Calculated properties

We ran r2SCAN on cubic ThSi (thorium monosilicide) (#221) and found that its density of states within about 0.2 eV of the Fermi energy is 1.327 states/eV per atom, its ⟨vF⟩ is 3.781 10⁵ m/s and its ΔE relative to Pnma is 349.0 meV atom⁻¹.
When tetragonal Ce2CuS4 (#139) is calculated with PBEsol, the density of states within about 0.2 eV of the Fermi energy is 1.840 states/eV per atom, the spin polarization ratio near the Fermi energy is 94.41 % and the maximum local spin moment is 0.768 Bohr magnetons.
We ran r2SCAN on tetragonal Ba2NbO6Sn (#123) and found that its density of states within about 0.2 eV of the Fermi energy is 0.375 states/eV per atom.
When cubic Al2LiPd (#225) is calculated with optB88-vdW, the density of states within about 0.2 eV of the Fermi energy is 0.222 states/eV per atom and the ⟨vF⟩ is 10.77 10⁵ m/s.
We ran LDA on orthorhombic Hf2NSe (#25) and found that its density of states within about 0.2 eV of the Fermi energy is 0.473 states/eV per atom and its ⟨vF⟩ is 3.777 10⁵ m/s.
We ran AM05 on cubic perovskite lanthanum cobalt oxide and found that its density of states within about 0.2 eV of the Fermi energy is 0.910 states/eV per atom and its spin polarization ratio near the Fermi energy is -81.40 %.
We ran LDA on hexagonal ZnSiN2 (zinc silicon nitride) (#187) and found that its density of states within about 0.2 eV of the Fermi energy is 0.379 states/eV per atom.
When C15 CaPd2 (#227) (pressurized to 6 GPa) is calculated with PBE, the density of states within about 0.2 eV of the Fermi energy is 0.566 states/eV per atom.
We ran r2SCAN on BeGeCTe (I212121) (-0.8% uniaxial strain along [100]) (remark: doubtful) and found that its density of states within about 0.2 eV of the Fermi energy is 0.089 states/eV per atom.
We ran PBE on tetragonal GeIrPd (#129) (with the lattice vectors of PdNiGe) and found that its density of states within about 0.2 eV of the Fermi energy is 0.631 states/eV per atom, its unscreened plasma energy averaged over polarisation directions is 4.943 eV, its bare in-plane plasma frequency ωp,ab is 5.531 eV, its intraband plasma frequency ωp (E ∥ c) is 3.482 eV, its direction-averaged ρλ is 9.887 10⁻¹⁶ Ω m² and its product of resistivity and electron mean free path in the ab plane is 8.341 10⁻¹⁶ Ω m².
We ran PBE on cubic CoPt (#221) and found that its density of states within about 0.2 eV of the Fermi energy is 1.635 states/eV per atom, its spin polarization ratio near the Fermi energy is -86.54 % and its maximum local spin moment is 1.950 Bohr magnetons. In experiments on CoPt (CuAuI type, P4/mmm), the ordered moment is 1.6 μB (for Co, ordered).
We ran PBEsol on orthorhombic NbO4Ru (#65) and found that its density of states within about 0.2 eV of the Fermi energy is 0.688 states/eV per atom.